## amorphous HfO2 surface with an OH density of 6.7 nm⁻², HfCl4 adsorbed on a full inhibitor layer of trimethoxy(phenyl)silane (bound by SiPh(OMe)3 + H* → SiC8H11O2* + CH4O; 2.5 per nm²), less one molecule per cell,, 1.19 nm² periodic slab model
r2SCAN+rVV10 results
remark: one patch of a glass that a learned potential made; the reference layer relaxed to a lower form
d(Cl_ads–Hf_surf), shortest: 2.59 Å
d(Hf_ads–O_surf), shortest: 2.06 Å
vertical position of the precursor's Hf atom relative to the topmost non-hydrogen atom of the unperturbed layer, positive above: -4.3 Å
net molecular charge in the adsorbed state (Bader partitioning): -0.16 e